{"compound": "subsurface H_i beneath Co/Si-terminated CoSi(100)", "system": "1.3 H/nm², most stable site at a depth of 2.15–4.3 Å", "method": "RPBE on rescaled rev-vdW-DF2 geometries", "remark": "the same calculation in rev-vdW-DF2 missed its lab check on pure metals", "relative energy vs. surface H [eV]": 0.99}